NiGaSnSiO6 (R3) by optB86b-vdW+SOC (remark: doubtful: it includes the strain energy of another functional's geometry) → energy of mixing from NiGaSi2O6 and NiGaSn2O6 in the R3 structure 54.34 meV/atom